Simulation summary

[PBEsol] hexagonal intermetallic Co3AgCuIn in P-6m2, under 2.5 GPa (remark: doubtful): total magnetic moment per atom = 0.69 μ_B/atom
[r²SCAN] Sr4V2TlO9 in Fmm2: total magnetic moment per atom = 0.09 μ_B/atom
[LDA] orthorhombic intermetallic TiNiAl in Amm2, +3% strain along [010], no Poisson relaxation: total magnetic moment per atom = 0.12 μ_B/atom
[PBEsol] Fe2SeTe, sheet: total magnetic moment per atom = 0.90 μ_B/atom